compound, system, method, remark, 0 K thermochemical limit for the reaction [eV]
the gas-phase ion-pair formation e⁻ + NiI(NH2) → Ni(NH2)⁺ + I⁻ + e⁻, -, ωB97M-V//ωB97X-D3(BJ), not checked against measurements, 7.55
the gas-phase dissociative electron attachment e⁻ + TiCl2(NEtMe) → TiCl(NEtMe) + Cl⁻, -, r²SCAN-D4//ωB97X-D3(BJ), not checked against measurements, 1.40
reaction CF₃CH=CF₂(g) + e⁻ → CF₃CCF₂⁻(g) + H(g), "parent molecule: 1,1,3,3,3-pentafluoropropene", ωB97M-V//ωB97X-D3(BJ), not checked against measurements, 2.02
gas-phase dissociative ionization e⁻ + Ti(NH2)2(NMe2)2 → Ti(NH2)2(NMe2)⁺ + NMe2 + 2 e⁻, -, B2GP-PLYP-D3(BJ)//ωB97X-D3(BJ), not checked against measurements, 9.31
the gas-phase dissociative electron attachment e⁻ + SiH3(OEt) → SiH2(OEt)⁻ + H, -, B2GP-PLYP-D3(BJ)//ωB97X-D3(BJ), not checked against measurements, 2.66
dissociative ionization of gaseous InBrI into InBr + I⁺ + 2 e⁻ by electron impact, -, ωB97M-V//ωB97X-D3(BJ), not checked against measurements, 11.15
Cl⁻ + GeCl₂(NCO)⁺ ion-pair channel of gas-phase GeCl₃(NCO) under electron impact, -, r²SCAN-D4//ωB97X-D3(BJ), not checked against measurements, 8.63
dissociative attachment process e + CH₂Br → H + CHBr⁻ in the gas phase, -, ωB97M-V//ωB97X-D3(BJ), not checked against measurements, 2.92
dissociative ionization of gaseous AlClBr₂ into AlClBr + Br⁺ + 2 e⁻ by electron impact, -, PBE0-D3(BJ)//ωB97X-D3(BJ), not checked against measurements, 15.86
electron-attachment-induced cleavage of vapor-phase GeH₂(C₂H₄) into neutral GeH(C₂H₄) and the atomic hydrogen anion, -, CCSD(T)//ωB97X-D3(BJ), not checked against measurements, 2.21
"process e⁻ + Se(NH₂)₂ → Se(NH₂) + NH₂⁻ (dissociative attachment, gas phase)", -, r²SCAN-D4//ωB97X-D3(BJ), not checked against measurements, 1.61
the gas-phase dissociative electron attachment e⁻ + TiF3(NMe2) → TiF3 + NMe2⁻, -, ωB97M-V//ωB97X-D3(BJ), not checked against measurements, 2.55
reaction MoF(NH₂)(g) + e⁻ → MoF⁺(g) + NH₂⁻(g) + e⁻, -, CCSD(T)//ωB97X-D3(BJ), not checked against measurements, 10.85
the gas-phase dissociative ionization e⁻ + ZnH(OMe) → ZnH⁺ + OCH3 + 2 e⁻, -, PBE0-D3(BJ)//ωB97X-D3(BJ), not checked against measurements, 11.40
gas-phase ion-pair formation e⁻ + SnH2(iPr) → SnH2⁻ + iPr⁺ + e⁻, -, CCSD(T)//ωB97X-D3(BJ), not checked against measurements, 7.68
gas-phase dissociative electron attachment e⁻ + PhNHMe → C7H8N⁻ (SMILES C[N]c1ccccc1) + H, parent molecule: N-methylaniline, PBE0-D3(BJ)//ωB97X-D3(BJ), not checked against measurements, 2.18
gas-phase dissociative ionization e⁻ + WOCl4(NHMe2) → WOCl3(NHMe2) + Cl⁺ + 2 e⁻, -, PBE0-D3(BJ)//ωB97X-D3(BJ), not checked against measurements, 15.31
polar dissociation of an isolated CF₂CFCF₂ molecule to C₂F₃⁻ and CF₂⁺ by electron impact, parent molecule: pentafluoroallyl radical, r²SCAN-D4//ωB97X-D3(BJ), not checked against measurements, 12.45
gas-phase dissociative ionization e⁻ + Mo(EtCp)(CO)(NO) → Mo(EtCp)(NO) + CO⁺ + 2 e⁻, -, ωB97M-V//ωB97X-D3(BJ), not checked against measurements; the double hybrid and the other functionals disagree; a ground state's spin is unsure, 16.13
the gas-phase dissociative ionization e⁻ + SeCl(NEtMe) → Se(NEtMe) + Cl⁺ + 2 e⁻, -, r²SCAN-D4//ωB97X-D3(BJ), not checked against measurements, 15.61
the gas-phase dissociative ionization e⁻ + B(CO) → B⁺ + CO + 2 e⁻, -, r²SCAN-D4//ωB97X-D3(BJ), not checked against measurements, 10.68
the gas-phase ion-pair formation e⁻ + Ge(OEt) → Ge⁻ + OEt⁺ (rearranged) + e⁻, -, ωB97M-V//ωB97X-D3(BJ), not checked against measurements, 8.73
the gas-phase dissociative electron attachment e⁻ + AlH3(C2H4) → AlH2(C2H4)⁻ + H, -, PBE0-D3(BJ)//ωB97X-D3(BJ), not checked against measurements, 1.26
gas-phase dissociative electron attachment e⁻ + SrMe → Sr + CH3⁻, -, B2GP-PLYP-D3(BJ)//ωB97X-D3(BJ), not checked against measurements, 1.41